DFT results

r2SCAN meta-GGA predicts that nitrogen replacing oxygen in Cs2UO2Cl4 (C2/m, no. 12) (25% N) has a computed largest spacing between adjacent energy levels near the Fermi level of 1.230 eV and a computed electronic gap between occupied and empty levels of 1.107 eV.
DFT (PBEsol) gives mercury replacing aluminum (site 6 of 6) in ordered AlP0.875As0.125 (Amm2, no. 38) (1 in 16) a computed largest spacing between adjacent energy levels near the Fermi level of 1.204 eV and a computed electronic gap between occupied and empty levels of 0.000 eV.